| Crystal | System | Theory | Remark | Result |
|---|---|---|---|---|
| amorphous Ga-Zn oxide (Ga:Zn = 1:2) | Zn atom (bonded to 4 O; 2.40 Å from the defect) at interstitial H (charge -1; as a hydroxyl; nearest metals Zn at 2.4 Å, Zn at 2.5 Å, Ga at 2.6 Å, Zn at 2.7 Å and Ga at 3.2 Å) | HSE06 on r2SCAN geometries | such values missed their lab check; a learned potential made the glass; the structure isn't a minimum in HSE06; metals trap two of the electrons, and in HSE06 such forms are almost never as stable as charge +1; includes a lasting rearrangement of the glass | ⁶⁷Zn quadrupolar coupling constant C_Q 23.5 MHz |
| amorphous In-Zn oxide (In:Zn = 1:5) | Zn atom (bonded to 4 O at 1.92 to 2.00 Å) (the lower in coupling of 2 such), defect-free, quenched sample 5 | r²SCAN | such values missed their lab check; a learned potential made the glass | ⁶⁷Zn quadrupolar coupling constant C_Q -15.5 MHz; electric-field-gradient (EFG) asymmetry η 0.53 |
| a-GaZnO (Ga:Zn = 1:5) | Zn atom (with a share of the trapped electrons; neighbours O at 1.96 and 2.00 Å; H at 2.09 Å; nearest metal Zn at 2.46 Å; 1.55 Å from the defect) at an O vacancy holding one H (charge -1; as H on metal; the missing O was bonded to 4 Zn; nearest metals Zn at 1.6 Å, Zn at 1.8 Å, Zn at 2.1 Å, Zn at 2.3 Å and Zn at 3.1 Å) | HSE06 on r2SCAN geometries | such values missed their lab check; a learned potential made the glass; it may ionize in a larger cell; metals trap two of the electrons, and in HSE06 such forms are almost never as stable as charge +1 | ⁶⁷Zn quadrupolar coupling constant C_Q 28.1 MHz; electric-field-gradient (EFG) asymmetry η 0.53 |
| amorphous In-Ga-Zn oxide (In:Ga:Zn = 1:3:2) | Zn atom (neighbours O at 1.97, 2.02 and 2.12 Å; H at 1.61 Å; nearest metal Ga at 2.86 Å; 1.61 Å from the defect) at an O vacancy holding two H (charge 0; as two H on metals; the missing O was bonded to 1 Ga and 3 Zn; nearest metals Zn at 1.7 Å, Zn at 2.0 Å, Ga at 2.3 Å, Zn at 2.9 Å and Ga at 3.2 Å) | LAK on r2SCAN geometries | such values missed their lab check; a learned potential made the glass; the sign means little, as η is near 1 | ⁶⁷Zn quadrupolar coupling constant C_Q -22.2 MHz; electric-field-gradient (EFG) asymmetry η 0.97 |
| amorphous multicomponent oxide with In, Ga and Zn cations in a mole ratio of 1:3:6 | Zn atom (bonded to 3 O; to 5 O without the defect; 2.56 Å from the defect) at an O vacancy (charge +2; the missing O was bonded to 1 Ga and 3 Zn; nearest metals Zn at 2.2 Å, Ga at 2.3 Å, Zn at 2.5 Å, Zn at 2.6 Å and Ga at 3.1 Å) | r²SCAN | such values missed their lab check; a learned potential made the glass; includes a lasting rearrangement of the glass | ⁶⁷Zn quadrupolar coupling constant C_Q 39.6 MHz; electric-field-gradient (EFG) asymmetry η 0.36 |
| a-InZnO (In:Zn = 1:2) | Zn atom (bonded to 5 O; 2.45 Å from the defect) at interstitial H (charge +1; as a hydroxyl; nearest metals Zn at 2.4 Å, Zn at 2.5 Å, Zn at 2.6 Å, In at 2.7 Å and Zn at 3.0 Å) | r²SCAN | such values missed their lab check; a learned potential made the glass | ⁶⁷Zn quadrupolar coupling constant C_Q 16.8 MHz; electric-field-gradient (EFG) asymmetry η 0.79 |
| a-GaZnO (Ga:Zn = 2:1) | Zn atom (bonded to 4 O; 3.43 Å from the defect) at an O vacancy (charge 0; the missing O was bonded to 3 Ga; nearest metals Ga at 1.6 Å, Ga at 1.7 Å, Zn at 3.4 Å, Zn at 3.4 Å and Ga at 3.5 Å) | HSE06 on r2SCAN geometries | such values missed their lab check; a learned potential made the glass; includes a lasting rearrangement of the glass | ⁶⁷Zn quadrupolar coupling constant C_Q -15.3 MHz |
| a-GaZnO (Ga:Zn = 1:1) | Zn atom (bonded to 4 O; 3.53 Å from the defect) (the higher in coupling of 2 such) at an O vacancy holding one H (charge -1; as H on metal; the missing O was bonded to 2 Ga and 1 Zn; nearest metals Ga at 1.7 Å, Ga at 2.0 Å, Zn at 2.2 Å, Ga at 3.6 Å and Ga at 3.6 Å) | HSE06 on r2SCAN geometries | such values missed their lab check; a learned potential made the glass; metals trap two of the electrons; the sign means little, as η is near 1 | ⁶⁷Zn quadrupolar coupling constant C_Q 18.1 MHz |